First-principles data

reaction Co(cyclo[CCHCHCHCH])(CO)2* → Co(CO)2* + cyclo[CCHCHCHCH]* on Co/Si-terminated CoSi2(110) by optB88-vdW//rev-vdW-DF2 (remark: the same calculation in rev-vdW-DF2 missed its lab check) → activation energy from the adsorbed reactant 0.75 eV
reaction Ru(tmm)(CO)₃* → Ru(CO)₃* + tmm* on Ru(101̄5) precovered with 11.8 H per nm², 1.69 nm² cell, tmm: trimethylenemethane by RPBE//rev-vdW-DF2 (remark: a ligand is bound by another atom than usual) → activation energy from the adsorbed reactant 0.86 eV
the reaction NH3* → NH2* + H* on Rh(211) precovered with 9.4 NH per nm², 1.07 nm² cell by RPBE//rev-vdW-DF2 → activation energy from the adsorbed reactant 1.44 eV, reverse barrier height, Eb,rev, from products at infinite separation on the surface 0.89 eV, energy of the activated complex relative to the reactant in the gas phase 1.24 eV
the reaction CHCHCHCC* → CCHCHCC* + H* on Ir(100) by optB88-vdW//rev-vdW-DF2 (remark: the same calculation in rev-vdW-DF2 missed its lab check) → activation energy from the adsorbed reactant 1.17 eV
the reaction MoO2I2* → MoOI2* + O* on Mo(321) precovered with 5.4 I per nm², 1.11 nm² cell by optB88-vdW//rev-vdW-DF2 (remark: the same calculation in rev-vdW-DF2 missed its lab check on clean surfaces' barriers; the layer rearranges into a higher form than its reference, and a lower one may exist; the barrier may be far too high, as the path may not begin at the reactant's lowest pose) → activation energy from the adsorbed reactant 0.69 eV
reaction Ni(iPr-dad)2* → Ni(CH3CH(CH3)NCHCHNC(CH3)CH3)(iPr-dad)* + H* on Ni/Si-terminated NiSi(111) precovered with 3.9 Cl per nm², 1.54 nm² cell, iPr-dad: 1,4-diisopropyl-1,4-diazabutadiene by optB88-vdW//rev-vdW-DF2 (remark: the same calculation in rev-vdW-DF2 missed its lab check on clean surfaces' barriers; includes a transfer of charge that depends on the cell, and is probably overstated; the layer rearranges into a higher form than its reference, and a lower one may exist; the search may have missed a lower arrangement of the layer) → activation energy from the adsorbed reactant 0.63 eV